DFT results

Compound & System & Functional & Remark & Result \\
\hline
the aqueous cleavage of the Si-N bond of Si(NHSiH3)2(NH2)-NH2 (a cluster model of silicon nitride) by HF with H3PO4 & 3 further explicit waters, etchant at 1 mol/L, its parts already together, associative path & r²SCAN-D4/SMD//B3LYP-D4 & this method missed its lab check; the change with temperature is unreliable; ωB97M-V's Si-N barriers are far below those from measured etch rates & log10 of the per-bond transition state theory rate in s⁻¹ at 80 °C with 1 M preformed etchant complex 6.7; log10 of the per-bond transition state theory rate in s⁻¹ at 160 °C with 1 M preformed etchant complex 8.2 \\
aqueous Zr(OH)$_3$-OZr(OH)$_3$ + HF$_2$⁻ reaction (Zr–O cleavage, ZrO$_2$ cluster model) & 1 explicit waters added, 1 mol/L etchant, incoming group attaches to the metal first & r²SCAN-D4/SMD//B3LYP-D4 & this method missed its lab check; the change with temperature is unreliable; the metal has fewer neighbors than in many solids, so may react far more easily than its film; the metal may hold too few waters; with so few waters the barrier may be far off; ωB97M-V's barriers on metals are below measured ones; forms with a further bridge, which can be much lower, were left out & base-10 logarithm of the per-bond Eyring rate in s⁻¹ at 80 °C and an etchant concentration of 1 mol L⁻¹ 5.0 \\
breaking of the Si-N bond by HF$_2$⁻(aq) in SiN_x modeled as the cluster Si(OH)$_3$-NH$_2$ & extra explicit waters: 6, etchant: 1 M, mechanism: associative & LC-ωPBE-D3(BJ)/SMD//B3LYP-D4 & this method missed its lab check; the change with temperature is unreliable; ωB97M-V's Si-N barriers are far below those from measured etch rates & base-10 logarithm of the per-bond Eyring rate in s⁻¹ at 80 °C and an etchant concentration of 1 mol L⁻¹ 7.8 \\
H$_3$O⁺-mediated Si–O bond hydrolysis in Si(CH$_3$)(OH)$_2$–OSiH$_3$ (low-k SiCOH cluster model) in aqueous solution & extra explicit waters: 2, etchant: 1 M, mechanism: associative & r²SCAN-D4/SMD//B3LYP-D4 & this method missed its lab check; the change with temperature is unreliable; probably too high, as the hydronium must stay beside the bond & base-10 logarithm of the per-bond Eyring rate in s⁻¹ at 80 °C and an etchant concentration of 1 mol L⁻¹ -1.5; base-10 logarithm of the per-bond Eyring rate in s⁻¹ at 160 °C and an etchant concentration of 1 mol L⁻¹ -0.5 \\
aqueous-phase hydrolysis of the In-N linkage by water in the InF$_2$(H$_2$O)-NHIn(OH)$_2$(H$_2$O) cluster representing InN & 3 extra explicit H2O, pure water, hydrolysis reaction & PBE0-D3(BJ)/SMD//B3LYP-D4 & this method missed its lab check; the change with temperature is unreliable; the metal has fewer neighbors than in many solids, so may react far more easily than its film; the metal may hold too few waters; ωB97M-V's barriers on metals are below measured ones; forms with a further bridge, which can be much lower, were left out & log₁₀(k$_{TST}$/s⁻¹) per bond (pure H₂O, 80 °C) 3.5; log₁₀(k$_{TST}$/s⁻¹) per bond (pure H₂O, 160 °C) 5.1 \\
NH$_3$-assisted hydrolysis of the Si–Ge bond in the SiGe cluster model SiH$_3$-GeH$_3$ in aqueous solution & explicit solvation by 3 extra waters, 1 molar etchant, direct channel, not via an adduct & LC-ωPBE-D3(BJ)/SMD//B3LYP-D4 & this method missed its lab check; the change with temperature is unreliable; ωB97M-V's barriers for Ge and SiGe are far above those from measured etch rates & base-10 logarithm of the per-bond Eyring rate in s⁻¹ at 80 °C and an etchant concentration of 1 mol L⁻¹ 0.7 \\
Si-Si bond cleavage in Si(SiH$_3$)F$_2$-SiH$_3$ (a cluster model of silicon) by F⁻ in aqueous solution & extra explicit waters: 2, etchant: 1 M, mechanism: associative & PBE0-D3(BJ)/SMD//B3LYP-D4 & this method missed its lab check; the change with temperature is unreliable & base-10 logarithm of the per-bond Eyring rate in s⁻¹ at 80 °C and an etchant concentration of 1 mol L⁻¹ 3.4 \\
the aqueous cleavage of the Ti-N bond of Ti(OH)3-NHTi(OH)3 (a cluster model of the oxidised surface of a nitride of Ti) by HCl & 3 further explicit waters, etchant at 1 mol/L, its parts already together, a path on which the metal first binds the new group & r²SCAN-D4/SMD//B3LYP-D4 & this method missed its lab check; the change with temperature is unreliable; rough, as its top isn't a saddle; the metal has fewer neighbors than in many solids, so may react far more easily than its film; the metal may hold too few waters; ωB97M-V's barriers on metals are below measured ones; forms with a further bridge, which can be much lower, were left out & log10 of the per-bond transition state theory rate in s⁻¹ at 80 °C with 1 M preformed etchant complex 9.6 \\
aqueous cleavage of the Ge-O bond of Ge(GeH3)3-OGeH3 (a cluster model of germanium's native oxide) by H2O2 (keeping its O-O bond) & explicit solvation by 3 extra waters, 1 molar etchant, direct channel, not via an adduct & PBE0-D3(BJ)/SMD//B3LYP-D4 & this method missed its lab check; the change with temperature is unreliable; rough, as its top isn't a saddle & base-10 logarithm of the per-bond Eyring rate in s⁻¹ at 80 °C and an etchant concentration of 1 mol L⁻¹ -4.8 \\
aqueous Si-N bond-breaking etch reaction between two HF molecules and the Si(NH$_2$)(OH)$_2$-NH$_2$ cluster model of SiN_x & explicit solvation by 3 extra waters, 1 molar etchant in preassociated form, associative channel & LC-ωPBE-D3(BJ)/SMD//B3LYP-D4 & this method missed its lab check; the change with temperature is unreliable; ωB97M-V's Si-N barriers are far below those from measured etch rates & log10 of the per-bond transition state theory rate in s⁻¹ at 80 °C with 1 M preformed etchant complex 6.1 \\
the aqueous oxidation of the Si-Si bond of SiH2(NH2)-SiH3 (a cluster model of silicon-rich nitride) by peracetic acid & 3 further explicit waters, etchant at 1 mol/L, multistep oxidation & LC-ωPBE-D3(BJ)/SMD//B3LYP-D4 & this method missed its lab check; the change with temperature is unreliable; probably overstates the barrier, as another protonated group would leave first & base-10 logarithm of the per-bond Eyring rate in s⁻¹ at 80 °C and an etchant concentration of 1 mol L⁻¹ 3.4 \\
acid hydrolysis of the Sn–O bond in the SnO$_2$ cluster model Sn(OH)$_3$-OSn(OH)$_3$ by aqueous H$_3$O⁺ & hydrolysis in 1 M etchant with 4 extra explicit solvent waters & ωB97M-V/C-PCM//B3LYP-D4 & this method missed its lab check; the change with temperature is unreliable; the metal has fewer neighbors than in many solids, so may react far more easily than its film; the metal may hold too few waters; ωB97M-V's barriers on metals are below measured ones; forms with a further bridge, which can be much lower, were left out & base-10 logarithm of the per-bond Eyring rate in s⁻¹ at 80 °C and an etchant concentration of 1 mol L⁻¹ 4.8; base-10 logarithm of the per-bond Eyring rate in s⁻¹ at 160 °C and an etchant concentration of 1 mol L⁻¹ 6.3 \\